At the r²SCAN level, the (211) surface of Ba4Ir3Si20 (Pm-3n) shows a vacuum work function of 4.10 eV.
At the r²SCAN level, a (10-10)-oriented AlN3Ta2 surface (P63/mmc) shows a vacuum work function of 3.81 eV.